Simulation summary

[DFT (PBE)] NbMoSe4 [P-6m2]: electronic density of states near the Fermi level (within about 0.4 eV) = 0.397 states/eV per atom
[DFT (PBE)] PbGe3TeSe3 [Cm]: Ge–neighbour distance averaged over the 3 closest atoms = 2.718 angstrom, Pb–neighbour distance averaged over the 3 closest atoms = 2.981 angstrom
[r2SCAN+rVV10] C15 CaNi2 [Fd-3m]: electronic density of states near the Fermi level (within about 0.4 eV) = 0.750 states/eV per atom
[DFT (PBEsol)] Co3NiSi8 [Fmmm], Ru substituting for Co (site 2 of 2), 1 in 6: electronic density of states near the Fermi level (within about 0.4 eV) = 0.317 states/eV per atom
[TPSS] SnGe2Te3 (010) surface [Cm], 4.3 Å thin film: electron affinity = 3.93 eV
[rigid-ion Morse (force field)] MgGeO3 (magnesium metagermanate) [C2/m], (001) slab, 17.8 Å thin film: surface energy σ = 1.13 J/m^2
[DFT (r2SCAN)] Cs2NaInCl6 [Fm-3m], (110) surface, 11.1 Å film: surface energy σ = 0.24 J/m^2
[MS2] Sr2PdO3 [Immm], neutral Pd vacancy (V_Pd), +3.6% biaxial strain in the (001) plane, 30-atom supercell (remark: doubtful): net μ_spin per cell = 1.996 μ_B, max. atomic spin moment m_s = 0.330 μ_B